Computed values

Formula, Space group, Case, Method, Remark, Substitutional energy [eV]
A15 V3Au, Pm-3n, "La incorporated on the vanadium sublattice, site fraction 1/24", r2SCAN, -, 2.62
AgTeO3, P21/m, "Bi incorporated on the Te sublattice (6-fold site), site fraction 1/8", LDA, doubtful: it includes the strain energy of another functional's geometry, 1.28
Sc3Zr5N8, R-3m, "As incorporated on the N sublattice (next to 3 Sc and 3 Zr), site fraction 1/16", r2SCAN, -, 4.52
Sr4SbAs, P4/mmm, "Ba incorporated on the Sr sublattice, site fraction 1/16", HSE06, -, -0.04